Computed values

At the r2SCAN level, As substituting for Se (10-fold site) in Sr2Bi2O2Se3 (C2/m) (1 in 9) shows a lattice parameter a of 13.58 Å, a cell length b of 4.083 Å, a c of 9.608 Å, an average bond length at the dopant site (10 nearest neighbors) of 3.225 Å and a volumetric strain based on volume per atom of -0.443 %.
At the r2SCAN level, Sr2InSbO6 (C2/m) shows a lattice parameter a of 9.905 Å, a cell length b of 5.730 Å and a c of 5.787 Å.
According to r2SCAN, Sr2Zn2Sb2O (P63/mmc) has a lattice parameter a of 4.457 Å and a c of 19.68 Å.
At the r2SCAN level, CsCuCdSe2 (C2/m) shows a lattice parameter a of 6.685 Å, a cell length b of 14.69 Å and a c of 6.118 Å.
At the r2SCAN level, the rubidium potassium gold arsenide RbKAuAs (Ama2) shows a lattice parameter a of 6.398 Å, a cell length b of 7.684 Å and a c of 10.20 Å.
At the r2SCAN level, the Ga_Zn defect (next to 3 S and 1 Te) in Cd2Zn2S3Te (Pm) (1 of 8 replaced) shows a lattice parameter a of 6.716 Å, a cell length b of 4.162 Å, a c of 7.104 Å, an average bond length at the dopant site (4 nearest neighbors) of 2.561 Å and a volumetric strain based on volume per atom of 1.106 %.
According to r2SCAN, the P_O defect (site 1 of 2) in ramsdellite-type TiO2 (1 of 16 replaced) has a lattice parameter a of 9.537 Å, a cell length b of 2.981 Å, a c of 5.066 Å, an average bond length at the dopant site (3 nearest neighbors) of 2.395 Å and a volumetric strain based on volume per atom of 5.793 %.
At the PBEsol level, the lead tin telluride PbSn4Te5 (C2/m) shows a lattice parameter a of 7.737 Å, a cell length b of 4.466 Å and a c of 18.44 Å.
According to r2SCAN, the Re_Rh defect in B2 RhAl (Pm-3m) (1 of 16 replaced) has a lattice parameter a of 2.981 Å, an average bond length at the dopant site (8 nearest neighbors) of 2.563 Å and a volumetric strain based on volume per atom of 0.365 %.
According to PBEsol, a (100)-cut slab of intermetallic RuAl8 (slab thickness ca. 13 Å, Miller indices {110} referred to the underlying cubic lattice) has a lattice parameter a of 3.916 Å, a cell length b of 8.386 Å, an average nearest-neighbor distance of 2.684 Å and a thickness d from the bottommost to the topmost atom of 11.10 Å.
According to r2SCAN, Si6Ge5Sn (P-4m2) has a lattice parameter a of 3.972 Å and a c of 16.89 Å.
At the PBEsol level, a (001)-cut slab of barium nickel silicide BaNiSi (slab thickness of about 8 Å, surface indexed in the ordered cell) shows a lattice parameter a of 7.513 Å, a cell length b of 9.972 Å, an average nearest-neighbor distance of 2.531 Å and a thickness d from the bottommost to the topmost atom of 6.273 Å.
According to r2SCAN, Ti2TaGe6 (C222) has a lattice parameter a of 4.938 Å, a cell length b of 8.539 Å, a c of 6.759 Å, a calculated density of 8.302 g/cm3, an average nearest-neighbor distance of 2.654 Å and a smallest interatomic separation of 2.641 Å.
At the PBEsol level, intermetallic Fe3Al (I4/mmm) shows a lattice parameter a of 3.987 Å and a c of 11.40 Å.
According to PBEsol, ordered Zn0.5Hg0.5Te (Cm) has a lattice parameter a of 7.678 Å, a cell length b of 4.441 Å, a c of 14.68 Å, a calculated density of 6.914 g/cm3, an average nearest-neighbor distance of 2.701 Å and a mean Zn–neighbor distance (4 nearest neighbors) of 2.674 Å.
At the r2SCAN level, intermetallic Pd5AuIn4 (P4/mmm) shows a lattice parameter a of 3.292 Å and a c of 15.84 Å.